When isopropoxodimethylaluminium adsorbed on a full inhibitor layer of acetic acid (bound by AcOH + OH* → C2H3O2* + H2O; 3.4 per nm²) on amorphous SiO₂ film surface with an areal OH density of 4.1/nm² (surface cell area 1.45 nm²) is calculated with transition-state theory on r2SCAN+rVV10 (remark: not checked against measurements; one patch of a glass that a learned potential made; the slab has a lower form; with estimated vibrations), the Arrhenius Ea for molecular desorption at 250 °C is 1.38 eV, the log10(ν_des / s⁻¹) for desorption of the intact molecule at 250 °C is 20.6, the lg(k_des/s⁻¹), molecular desorption, T = 150 °C is 4.2, the lg(k_des/s⁻¹), molecular desorption, T = 250 °C is 7.3 and the lg(k_des/s⁻¹), molecular desorption, T = 350 °C is 9.4.
When chlorotrimethylsilane adsorbed on clean copper (111) surface (surface cell area 0.88 nm²) is calculated with transition-state theory on optB88-vdW//r2SCAN+rVV10 (remark: not checked against measurements), the Arrhenius Ea for molecular desorption at 250 °C is 0.45 eV, the lg(k_des/s⁻¹), molecular desorption, T = 150 °C is 10.2, the lg(k_des/s⁻¹), molecular desorption, T = 250 °C is 11.3, the lg(k_des/s⁻¹), molecular desorption, T = 350 °C is 12.0 and the lg(k_des/s⁻¹), molecular desorption, T = 450 °C is 12.4.
We ran transition-state theory on rev-vdW-DF2//r2SCAN+rVV10 on TiCl4 adsorbed on TiN(111) with a full monolayer of O at the next-layer N lattice sites and 1/3 ML H bonded to O (surface cell area 0.93 nm²) (remark: not checked against measurements) and found that its Arrhenius Ea for molecular desorption at 250 °C is 0.69 eV, its lg(k_des/s⁻¹), molecular desorption, T = 150 °C is 9.6, its lg(k_des/s⁻¹), molecular desorption, T = 250 °C is 11.1, its lg(k_des/s⁻¹), molecular desorption, T = 350 °C is 12.2 and its lg(k_des/s⁻¹), molecular desorption, T = 450 °C is 12.9.
We ran transition-state theory on r2SCAN+rVV10 on 1-octanethiol adsorbed on clean molybdenum (110) surface (surface cell area 1.54 nm²) and found that its Arrhenius Ea for molecular desorption at 250 °C is 2.54 eV, its log10(ν_des / s⁻¹) for desorption of the intact molecule at 250 °C is 19.8, its lg(k_des/s⁻¹), molecular desorption, T = 150 °C is -10.4, its lg(k_des/s⁻¹), molecular desorption, T = 250 °C is -4.6, its lg(k_des/s⁻¹), molecular desorption, T = 350 °C is -0.7 and its lg(k_des/s⁻¹), molecular desorption, T = 450 °C is 2.0.
When tricarbonyl(1,3-cyclohexadiene)ruthenium adsorbed on amorphous HfO2 with 6.7 OH per nm² (1.19 nm² cell) is calculated with transition-state theory on HSE06-D3(BJ)//r2SCAN+rVV10 (remark: not checked against measurements; one patch of a glass that a learned potential made), the Arrhenius Ea for molecular desorption at 250 °C is 1.15 eV, the lg(k_des/s⁻¹), molecular desorption, T = 150 °C is 4.2, the lg(k_des/s⁻¹), molecular desorption, T = 250 °C is 6.9, the lg(k_des/s⁻¹), molecular desorption, T = 350 °C is 8.6 and the lg(k_des/s⁻¹), molecular desorption, T = 450 °C is 9.9.
We ran transition-state theory on ωB97M-V//r2SCAN+rVV10 on MoO2Cl2 adsorbed on amorphous InGaZnO₄ film surface with an areal OH density of 6.9/nm² (surface cell area 1.16 nm²) (remark: not checked against measurements; one patch of a glass that a learned potential made; the adsorbed molecule has a nearly broken bond; the slab has a lower form) and found that its Arrhenius Ea for molecular desorption at 250 °C is 1.96 eV, its lg(k_des/s⁻¹), molecular desorption, T = 150 °C is -4.0, its lg(k_des/s⁻¹), molecular desorption, T = 250 °C is 0.4, its lg(k_des/s⁻¹), molecular desorption, T = 350 °C is 3.5 and its lg(k_des/s⁻¹), molecular desorption, T = 450 °C is 5.6.
When bis(ethylcyclopentadienyl)ruthenium adsorbed on a full inhibitor layer of butanal (bound by butanal + H* → C4H9O*; 3.0 per nm²), less one molecule per cell, on hydroxylated m-ZrO₂(1̄11) with 4.5 × 10¹⁴ bridging OH/cm² (surface cell area 1.33 nm²) is calculated with transition-state theory on ωB97M-V//r2SCAN+rVV10 (remark: not checked against measurements; with estimated vibrations), the Arrhenius Ea for molecular desorption at 250 °C is 1.21 eV, the lg(k_des/s⁻¹), molecular desorption, T = 150 °C is 3.8, the lg(k_des/s⁻¹), molecular desorption, T = 250 °C is 6.6 and the lg(k_des/s⁻¹), molecular desorption, T = 350 °C is 8.5.
When HfI4 adsorbed on a full inhibitor layer of (dimethylamino)trimethylsilane (bound by SiMe3(NMe2) → SiC5H14N* + ½ H2; 1.9 per nm²), less one molecule per cell, on bare Ru(0001) (1.57 nm² cell) is calculated with transition-state theory on r2SCAN+rVV10 (remark: not checked against measurements; with estimated vibrations), the Arrhenius Ea for molecular desorption at 250 °C is 4.91 eV, the log10(ν_des / s⁻¹) for desorption of the intact molecule at 250 °C is 18.5, the lg(k_des/s⁻¹), molecular desorption, T = 150 °C is -40.0, the lg(k_des/s⁻¹), molecular desorption, T = 250 °C is -28.8 and the lg(k_des/s⁻¹), molecular desorption, T = 350 °C is -21.2.
We ran transition-state theory on rev-vdW-DF2//r2SCAN+rVV10 on Mo(CO)6 adsorbed on a full inhibitor layer of 1,3-dimethylimidazol-2-ylidene (bound by IMe → C5H7N2* + ½ H2; 3.4 per nm²), less one molecule per cell, on bare W(110) (1.48 nm² cell) (remark: not checked against measurements; the adsorbed molecule has taken so much charge that it has all but reacted; with estimated vibrations) and found that its Arrhenius Ea for molecular desorption at 250 °C is 3.80 eV, its lg(k_des/s⁻¹), molecular desorption, T = 150 °C is -25.8, its lg(k_des/s⁻¹), molecular desorption, T = 250 °C is -17.1 and its lg(k_des/s⁻¹), molecular desorption, T = 350 °C is -11.2.
When MoO2Cl2 adsorbed on a full inhibitor layer of ethanol (bound by EtOH + OH* → C2H5O* + H2O; 5.4 per nm²) on amorphous Al₂O₃ film surface with an areal OH density of 7.2/nm² (surface cell area 1.11 nm²) is calculated with transition-state theory on HSE06-D3(BJ)//r2SCAN+rVV10 (remark: not checked against measurements; one patch of a glass that a learned potential made; the slab has a lower form; with estimated vibrations), the Arrhenius Ea for molecular desorption at 400 °C is 0.93 eV, the lg(k_des/s⁻¹), molecular desorption, T = 250 °C is 9.2, the lg(k_des/s⁻¹), molecular desorption, T = 400 °C is 11.2 and the lg(k_des/s⁻¹), molecular desorption, T = 550 °C is 12.5.
We ran transition-state theory on HSE06-D3(BJ)//r2SCAN+rVV10 on bis(ethylcyclopentadienyl)ruthenium adsorbed on a full inhibitor layer of bis(dimethylamino)dimethylsilane (bound by SiMe2(NMe2)2 + H* → SiC4H12N* + C2H7N; 3.1 per nm²), less one molecule per cell, on amorphous Ta₂O₅ film surface with an areal OH density of 4.7/nm² (surface cell area 1.27 nm²) (remark: not checked against measurements; one patch of a glass that a learned potential made; the slab has a lower form; with estimated vibrations) and found that its Arrhenius Ea for molecular desorption at 250 °C is 0.70 eV, its lg(k_des/s⁻¹), molecular desorption, T = 150 °C is 9.9, its lg(k_des/s⁻¹), molecular desorption, T = 250 °C is 11.5 and its lg(k_des/s⁻¹), molecular desorption, T = 350 °C is 12.6.
We ran transition-state theory on ωB97M-V//r2SCAN+rVV10 on dichlorobis(cyclopentadienyl)hafnium adsorbed on amorphous TiO₂ film surface with an areal OH density of 4.1/nm² (surface cell area 1.46 nm²) (remark: not checked against measurements; one patch of a glass that a learned potential made) and found that its Arrhenius Ea for molecular desorption at 250 °C is 1.39 eV, its lg(k_des/s⁻¹), molecular desorption, T = 150 °C is 2.4, its lg(k_des/s⁻¹), molecular desorption, T = 250 °C is 5.6, its lg(k_des/s⁻¹), molecular desorption, T = 350 °C is 7.7 and its lg(k_des/s⁻¹), molecular desorption, T = 450 °C is 9.2.